DFT results

DFT-LDA run on A15 Mo, (001) facet, film 10.6 angstroms in thickness finished: WF = 4.40 eV; vs expt.: Mo (bcc, Im-3m): work function 4.53 eV (single crystal, (001) face)
r2SCAN meta-GGA run on Co-Pt compound CoPt5 (space group P-62m, no. 189), (10-10) facet, film 16.4 angstroms in thickness finished: WF = 5.19 eV
DFT (PBEsol) run on hafnium boride (HfB12) (space group Fm-3m, no. 225), (001) facet, film 11.0 angstroms in thickness finished: WF = 5.28 eV
vdW-DF3-opt1 run on indium telluride (In3Te2) (space group R-3m, no. 166), (11-20) facet, film 4.3 angstroms in thickness finished: WF = 4.92 eV
DFT (PBEsol) run on V-W compound VW2 (space group I4/mmm, no. 139), (001) facet, film 18.5 angstroms in thickness finished: WF = 4.34 eV
r2SCAN meta-GGA run on Fe-Ir-Rh compound FeIr2Rh (space group I4/mmm, no. 139), (100) facet, film 7.6 angstroms in thickness finished: WF = 5.01 eV
r²SCAN+D3(BJ) run on Nb-Rh-Al compound NbRh4Al5 (space group P4/mmm, no. 123), (110) facet, film 4.2 angstroms in thickness (remark: doubtful: the k-mesh, or the interpolation on it, may be too coarse) finished: WF = 4.61 eV
r2SCAN meta-GGA run on Rh-Ni compound Rh5Ni4 (space group I4/mmm, no. 139), (101) facet, film 9.9 angstroms in thickness finished: WF = 4.73 eV
r2SCAN meta-GGA run on ruthenium iridium oxide (Ru2IrO6), thin (0001)-oriented layer, ~8 Å thick ({111} of the parent cubic lattice) finished: WF = 5.58 eV
r2SCAN meta-GGA run on Y-Zr-Zn compound Y2ZrZn3 (space group P-3m1, no. 164), (10-10) facet, film 8.4 angstroms in thickness finished: WF = 3.09 eV
optB86b-vdW run on Rh-Sn compound Rh8Sn (space group I4/mmm, no. 139), (110) facet, film 11.5 angstroms in thickness finished: WF = 5.18 eV
DFT-LDA run on Ba-Mg compound Ba3Mg2 (space group P4/mmm, no. 123), (101) facet, film 8.4 angstroms in thickness finished: WF = 1.36 eV